VTiMnSe4 (space group Cm) / HSE06 / computed energy gap: 0.9 eV
C15H12Cl4N4S4 (space group C2/c) / r2SCAN+rVV10 / computed energy gap: 1.6 eV
Cs5UO6 (space group C2/m) / r2SCAN / computed energy gap: 0.0 eV
Ni26Ce9P12 (space group P-6m2) / HSE06 / computed energy gap: 0.0 eV
SrTlIO6 (space group P312) / HSE06 / computed energy gap: 3.3 eV
CuTl2AsO4 (space group P21) / r2SCAN / computed energy gap: 1.9 eV
Y3Sb2As (space group P-3m1) / HSE06 / computed energy gap: 0.0 eV
C4H14F4N2Si (space group P21/c) / HSE06 / computed energy gap: 9.0 eV